| crystal | symmetry | case | method | remark | result |
|---|---|---|---|---|---|
| thermal ALD of Rh on Rh(211) using Rh(acac)3 and NH3 | - | doses: 10 Pa for 2 s then 100 Pa for 10 s, with 5 s purges, acac: acetylacetonate | a mean-field microkinetic model on r2SCAN+rVV10//rev-vdW-DF2 (worse than guessing on published processes) | this model missed its lab check; every site acts as a step edge in the model; the model has no sink for the precursor's carbon, so any that stays limits growth; saturation is unsure, as dense layers rebuild the surface; the slab's lower magnetic state isn't used; no growth of Rh, with solid C favoured; that may be false, as this functional puts deposition too far uphill | net Rh gain per ALD cycle at a substrate temperature of 200 °C 0.00 atoms/nm²; net Rh gain per ALD cycle at a substrate temperature of 300 °C 0.072 atoms/nm² |
| amorphous In-Zn oxide (In:Zn = 1:2) | - | Zn atom (neighbours O at 1.89, 1.95 and 1.99 Å; nearest metal Zn at 2.58 Å; 1.8 Å from the defect) with the most spin in its sphere at an O vacancy (charge +1; the missing O was bonded to 3 In and 2 Zn; nearest metals Zn at 1.8 Å, In at 2.2 Å, In at 2.4 Å, Zn at 2.5 Å and In at 2.7 Å) | HSE06 on r2SCAN geometries | a learned potential made the glass; it may ionize in a larger cell; this form is never the stable one in HSE06 | s-projected atomic spin population (PAW sphere) 0.049 electrons; atomic p spin population (PAW sphere) 0.050 electrons; l = 2 spin population in the atom's PAW augmentation sphere 0.001 electrons |
| Ir | Fm-3m | Bi on Ir's site | LAK + defect scattering theory | - | residual resistivity per atomic percent in the dilute limit 4.75 μΩ cm per at.% |
| 4-atom Mo cluster on TiN(111), with a full layer of O in the places of the next N, and H on one O in three | - | lowest-energy structure lying parallel to the surface | r2SCAN+rVV10 | an idealized termination | minimum intra-cluster Mo-Mo bond length 2.26 Å; min. distance to a surface oxygen atom 2.06 Å; net Bader charge of the cluster 1.51 e; net spin magnetisation of the cluster by Hirshfeld partitioning 1.8 μB; energy to detach the cluster from the support with its shape held frozen (positive if bound) 3.58 eV |
| hydrogenated amorphous silicon carbonitride (SiCN:H) with 39% H (modelled as Si36N22C28H54) | - | reaction Si-H + CH3OH → Si-OCH3 + H2 of one molecule with one Si-H bond, at one 1.49 Å bond picked for a low product, with the attacked Si bonded to 1 H, 1 N and 2 C, and the leaving H to 1 Si, before the molecule comes | r2SCAN+rVV10 | the glass is a bond-switching model | Bader effective charge of the Si being attacked 2.83 e; leaving H Bader charge -0.68 e |
| amorphous In-Ga-Zn oxide (In:Ga:Zn = 2:1:1) | - | In atom (with a share of the trapped electrons; neighbours O at 2.10, 2.17, 2.24 and 2.35 Å; nearest metal In at 2.91 Å; 3.29 Å from the defect) at interstitial H (charge -1; as a hydroxyl; nearest metals Zn at 2.4 Å, Ga at 2.9 Å, In at 2.9 Å, In at 2.9 Å and In at 3.0 Å) | r2SCAN ΔSCF | not checked against measurements; a learned potential made the glass; it may ionize in a larger cell; metals trap two of the electrons, and in HSE06 such forms are almost never as stable as charge +1; without the cell's charged background, about 0.2 eV higher per unit of positive charge | indium 3d core-level binding energy minus its mean value in the film without defects -0.60 eV |
| gas-phase dissociative ionization e⁻ + AlH2(OtBu) → AlH2⁺ + OtBu + 2 e⁻ | - | - | CCSD(T)//ωB97X-D3(BJ) | not checked against measurements | thermodynamic threshold energy at 0 K 12.20 eV |
| GaAs:Si (F-43m, N_Si = 3.4×10²⁰ cm⁻³, 1.56% of Ga sites) | - | without spin-orbit coupling, periodic arrangement of neutral dopant atoms, undoped bulk r2SCAN cell dimensions | r²SCAN | the same calculation in HSE06 missed its lab check | Burstein–Moss shift of the undoped host at the same electron concentration in the rigid-band approximation 0.667 eV; rigid-band conductivity effective mass of the pure host at the same free-electron density 0.176 m_0; unscreened plasma energy of the undoped host in the rigid-band approximation at the same electron concentration 1.64 eV |
| freestanding anatase (I41/amd) TiO2 (100) slab with 9 cation layers | - | nothing adsorbed on either face | r2SCAN+rVV10 | not checked against measurements | mean bond length in cation plane 1 from each surface, averaged over both sides 1.881 Å; mean bond length in cation plane 2 from each surface, averaged over both sides 1.951 Å; mean bond length in cation plane 3 from each surface, averaged over both sides 1.937 Å; mean bond length in cation plane 4 from each surface, averaged over both sides 1.950 Å; mean bond length in cation plane 5 from each surface, averaged over both sides 1.941 Å |
| P21/c polymorph of HfO2 with an overall cation-site Sr occupancy of 6.25%, a compensating O-site vacancy fraction of 3.12% and the dopants ordered to fill contiguous cation planes one at a time, perpendicular to the polar polymorph's c axis | - | no external stress, supercell composition Hf30Sr2O62 | HSE | not checked against measurements | shortest pseudocubic lattice parameter 5.168 Å; intermediate pseudo-cubic cell parameter 5.192 Å; longest pseudocubic lattice constant 5.309 Å |
| the gas-phase protolysis GeCl4 + N2H4 → GeCl3NHNH2 + HCl | - | - | transition-state theory with Eckart tunneling on CCSD(T)//ωB97X-D3(BJ) | the same calculation in ωB97M-V missed its lab check on rates; its basis overbinds saddles with such heavy atoms, so the barrier is probably too low | base-10 logarithm of the limiting high-pressure rate constant k_∞ in cm³ molecule⁻¹ s⁻¹ at 100 °C -21.4; base-10 logarithm of the limiting high-pressure rate constant k_∞ in cm³ molecule⁻¹ s⁻¹ at 200 °C -19.9; base-10 logarithm of the limiting high-pressure rate constant k_∞ in cm³ molecule⁻¹ s⁻¹ at 300 °C -18.9; base-10 logarithm of the limiting high-pressure rate constant k_∞ in cm³ molecule⁻¹ s⁻¹ at 400 °C -18.1 |
| TaCl5 adsorbed on amorphous Al2O3 with 7.2 F per nm² | - | coverage 0.90 per nm², intact | ωB97M-V//r2SCAN+rVV10 | not checked against measurements; one small patch, and a learned potential made the glass; the surface is metastable, as it has a lower form; a bond of the surface opens | ΔE_ads (negative means binding) -1.58 eV |
| orthorhombic hafnium oxide | Pca2_1 | point defect V_O, charge -1, spin 1/2, on the O site with 4 Hf at a mean 2.18 Å, about C1 symmetry, nucleus: Hf with 7 O at 2.03 to 2.26 Å, 5.86 Å from the atom with the most spin | HSE | the electron may be partly the host's own | N↑ − N↓ in the atom's Voronoi cell 0.004 electrons; d contribution to the site's PAW-sphere spin magnetisation 0.003 electrons |
| anatase TiO2:Sc,Sb (2 Sc and 2 Sb at Ti sites, 8-formula-unit cell) | - | minimum-energy configuration among those examined, symmetry P2221, at zero applied stress, ideal anatase axes ordered a ≤ b | DFT-LDA | the same calculation in r2SCAN+rVV10 missed its lab check | soft-mode wavenumber along a 284 cm^-1; polar soft-mode frequency ω_SM along b 284 cm^-1; soft-mode frequency ω_s in the c direction 343 cm^-1; relative contribution of the soft mode to the lattice dielectric constant along a 0.17; fractional soft-mode contribution to ε_ion along b 0.17; soft-mode fraction of the ionic dielectric tensor component ε_ion,cc 0.42 |
| bare copper(111) | - | HfI4 adsorbed on a full inhibitor layer of pyridine (bound by pyridine → C5H4N* + ½ H2; 4.7 per nm²), less one molecule per cell,, 1.48 nm² supercell | rev-vdW-DF2//r2SCAN+rVV10 | not checked against measurements; the inhibitors move aside, over an unknown barrier | molecular adsorption energy, E(surface + molecule) − E(surface) − E(molecule) -1.13 eV |
| (110)-oriented SrTiO3/BaZrO3 perovskite superlattice | - | alternating layers 3 and 1 cation planes thick, mechanically free | GGA-PBEsol | not checked against measurements | E_form from 0.75 perovskite-type SrTiO3 and 0.25 perovskite-type BaZrO3 112.7 meV per formula unit |
| free-standing ZrO2 slab (parent phase: tetragonal P42/nmc, orientation: (110), cation layers: 6) | - | orientation referred to a 3.6 Å × 3.6 Å × 5.2 Å cell, in-plane strain ε_xx = ε_yy = -3%, uncovered faces | one-shot HSE06 on r2SCAN+rVV10 orbitals and geometries | this method missed its lab check; it may have no barrier to the lower form; only metastable; the k-mesh can miss a band edge | ionisation energy I from bulk E_v (mean of top and bottom faces) 8.98 eV |
| amorphous indium gallium oxide with an atomic In:Ga ratio of 1:1 | - | Ga atom (bonded to 5 O; to 4 O without the defect; 2.54 Å from the defect) at interstitial H (charge -1; as a hydroxyl; nearest metals Ga at 2.5 Å, In at 2.6 Å, Ga at 2.8 Å, In at 3.2 Å and In at 3.3 Å) | r²SCAN | such values missed their lab check; a learned potential made the glass; metals trap two of the electrons, and in HSE06 such forms are almost never as stable as charge +1 | NQCC C_Q for Ga-71 -22.0 MHz; EFG tensor asymmetry 0.14 |
| a-SiO2 (free OH termination) + 2.8 HCl(ads)/nm² in a rearranged geometry | - | 1.45 nm² surface cell | r2SCAN+rVV10 | a rebuilt layer, which a real surface needn't reach; from a provisional projection; one patch of a glass that a learned potential made | arithmetic mean of the H-O ICOHP over added H atoms bonded to 1 O -9.18 eV; ICOBI bond index of the H–O bonds, averaged over added H with O coordination number 1 0.75 |
| cubic molybdenum | Im-3m | Si impurity | PBEsol on r2SCAN geometries | the same calculation in r2SCAN missed its lab check on differences between solutes | activation energy for vacancy-mediated diffusion at equilibrium, referenced to the most stable site 4.14 eV |
| hydroxylated wurtzite ZnO(0001), with 5.6 bridging OH per nm² | - | F atom (in C2F3O2; bonded to C; one of 3 alike) of the adsorbed product of the step OH* + CF3COOH → O2CCF3* + H2O, coverage 0.92 per nm² | PBEsol ΔSCF on r2SCAN+rVV10 geometries | not checked against measurements; the slab has an unscreened polarization field; the product may have lower forms | ΔE_B(F 1s) relative to C-bonded F in CF3COOH gas -2.57 eV |
| gaseous TaCl3(OiPr) | - | name: trichloro(isopropoxo)tantalum | ωB97X-D3(BJ) | - | zero-point energy E_ZP 2.789 eV |
| bare cobalt(0001) | - | MoCl5 adsorbed, in-plane cell area 0.84 nm², pressure of the gas 10 Pa | transition-state theory on r2SCAN+rVV10 | the adsorbed molecule has a nearly broken bond | common logarithm of the fraction of sites occupied by the intact molecule at equilibrium at 250 °C, disregarding reactions 0.0 |
| SiF2 on a β-Si3N4(0001) substrate with NH2 and NH areal densities of 6.0 and 6.0 nm⁻², respectively | - | coverage 0.67 per nm², reacted: SiNH2F2 (with NH2 from the surface, on Si) | ωB97M-V//r2SCAN+rVV10 | not checked against measurements; other products may be lower | adsorption energy with surface reaction, referenced to the gas-phase molecule (exothermic negative) -1.59 eV |